First-principles data

r2SCAN+U, from the elastic constants gives MgCrP2O7 [P-1] a polycrystalline longitudinal sound velocity of 7.64 km/s, a polycrystalline shear wave velocity v_s of 4.25 km/s and a Debye characteristic temperature from elastic data of 617 K. r2SCAN, from the elastic constants gives half-Heusler ZrPdPb a polycrystalline longitudinal sound velocity of 4.33 km/s, a polycrystalline shear wave velocity v_s of 2.28 km/s and a Debye characteristic temperature from elastic data of 270 K. r2SCAN+U, from the elastic constants predicts that Bi2MnO4 [P21/c] has a polycrystalline longitudinal sound velocity of 2.81 km/s, a polycrystalline shear wave velocity v_s of 1.55 km/s and a Debye characteristic temperature from elastic data of 195 K. r2SCAN, from the elastic constants predicts that Li2MgCrRe2B6P12 [Cm] has a polycrystalline longitudinal sound velocity of 7.22 km/s, a polycrystalline shear wave velocity v_s of 4.36 km/s and a Debye characteristic temperature from elastic data of 599 K. r2SCAN+U, from the elastic constants predicts that ζ-vanadium pentoxide [C2/m] has a polycrystalline longitudinal sound velocity of 5.75 km/s, a polycrystalline shear wave velocity v_s of 3.30 km/s and a Debye characteristic temperature from elastic data of 449 K. r2SCAN+U, from the elastic constants gives Mg9HfV3O14 [Pm] a polycrystalline longitudinal sound velocity of 7.76 km/s, a polycrystalline shear wave velocity v_s of 4.74 km/s and a Debye characteristic temperature from elastic data of 720 K. r2SCAN, from the elastic constants predicts that beryllium hydride (BeH2) [I-42d] has a polycrystalline longitudinal sound velocity of 8.52 km/s, a polycrystalline shear wave velocity v_s of 5.64 km/s and a Debye characteristic temperature from elastic data of 914 K. r2SCAN, from the elastic constants predicts that CaAl4O7 [C2/c] has a polycrystalline longitudinal sound velocity of 8.06 km/s, a polycrystalline shear wave velocity v_s of 4.10 km/s and a Debye characteristic temperature from elastic data of 585 K. r2SCAN, from the elastic constants predicts that Be5PtTe6 [P42/mmc] has a polycrystalline longitudinal sound velocity of 4.22 km/s, a polycrystalline shear wave velocity v_s of 2.31 km/s and a Debye characteristic temperature from elastic data of 267 K. r2SCAN, from the elastic constants gives ordered Cs3CuSiTe3.5Se0.5 [Cm] a polycrystalline longitudinal sound velocity of 2.29 km/s, a polycrystalline shear wave velocity v_s of 1.24 km/s and a Debye characteristic temperature from elastic data of 117 K. r2SCAN, from the elastic constants gives PtSiS [P213] a polycrystalline longitudinal sound velocity of 5.71 km/s, a polycrystalline shear wave velocity v_s of 3.27 km/s and a Debye characteristic temperature from elastic data of 424 K. r2SCAN, from the elastic constants predicts that Al2Si2O7 [P-1] has a polycrystalline longitudinal sound velocity of 9.20 km/s, a polycrystalline shear wave velocity v_s of 5.26 km/s and a Debye characteristic temperature from elastic data of 790 K.